clausthalite (lead(II) selenide), (210) surface plane, half a layer of PbSe termination above PbSe / r²SCAN+rVV10 / outer atoms move out from slab middle (Pb): -0.19 Å / outer atoms move out from slab middle (Se): -0.13 Å
cubic Nb₃Cr₃N (space group Fd3̄m), Cr/Nb site exchange, charge: 0 / r²SCAN / energy to exchange two nearby atoms: 1.54 eV
rhombohedral LaAlO3 (space group R-3c), N on O's site next to a vacancy of Al / HSE (remark: the host may rearrange around N_O–v_Al(+4); the host may rearrange around v_Al(+1)) / binding energy (positive if they attract) (N_O(+3) + v_Al(+1) → N_O–v_Al(+4)): 7.17 eV
AgRh(SO4)2 (space group C2/m), (001) surface, ending in half a plane of Ag over O, from the bulk band edges / r²SCAN / electron affinity: 4.0 eV
HfMo2O8 (space group P-31c), C on O's site, site 12i at 0.05 0.36 0.8, in the growth that favours it most / r²SCAN+rVV10 with HSE06 band edges / formation energy with Fermi level at valence band top (charge +4): -6.46 eV / formation energy with Fermi level at valence band top (charge +3): -4.13 eV / formation energy with Fermi level at valence band top (charge +1): 2.81 eV / formation energy with Fermi level at valence band top (charge 0): 6.21 eV / formation energy with Fermi level at valence band top (charge -1): 10.25 eV / formation energy with Fermi level at valence band top (charge -2): 13.56 eV
rhombohedral Cd₂P₂Se₆ (cadmium phosphorus triselenide) (space group R3̄) / r²SCAN+rVV10 / layer thickness between outermost nuclei: 3.54 Å / layer strain when freed: 0.0 % / layer spacing in the crystal: 6.74 Å / shortest contact between layers: 3.86 Å
baddeleyite (zirconium dioxide), Co substitutional on Zr / r²SCAN with HSE06 band edges / zero phonon line (electron capture at charge -1): 2.84 eV / relaxation energy (electron capture at charge -1): 0.82 eV / mean phonon energy (electron capture at charge -1): 69 meV / lower bound on the Huang Rhys factor (electron capture at charge -1): 11.8 / classical barrier to nonradiative capture (electron capture at charge -1): 1.24 eV / emission peak if radiative (electron capture at charge -1): 2.02 eV
monoclinic ordered AgBSe₁.₅S₀.₅(001) surface (space group C2), Se termination above B, from the bulk band edges / r²SCAN / ionization potential: 5.7 eV